Computed values

SCAN gives Al4MgSr in P6/mmm (-1% [11-20] uniaxial strain) (remark: doubtful: the k-mesh, or the interpolation on it, may be too coarse) an energy relative to the unstrained cell of -0.189 meV/atom and a uniaxial stress, positive in tension of -0.220 GPa.

HSE predicts that ordered ZnS0.2Te0.8 in R3m has a calculated smallest direct gap of 1.475 eV.

CHGNet 0.3.0 (machine-learned potential) predicts that VNbO5 in P4/nmm has a lowest optical phonon at the zone centre (negative if imaginary) of 39.13 cm⁻¹.

r2SCAN+D3(BJ) gives Nb3HfN4 in I4/mmm a volume of 10.8 Å³ per atom.

PET-OMat-S (machine-learned potential) predicts that Nb4Ta3TiSi4 in C2/m has an elastic Debye temperature of 400.0 K.

GGA-PBEsol gives wurtz-stannite ZnCu2SiS4 (+1.5% (001) biaxial strain) (remark: without LO-TO splitting) a highest zone-center phonon frequency of 495 cm⁻¹.

GGA-PBEsol predicts that AuSr2Sb in Fm-3m (remark: without LO-TO splitting) has a highest zone-center phonon frequency of 121 cm⁻¹.

SevenNet-0 (machine-learned potential) gives InAgCa2 in Fm-3m (remark: without LO-TO splitting) a highest zone-center phonon frequency of 157 cm⁻¹.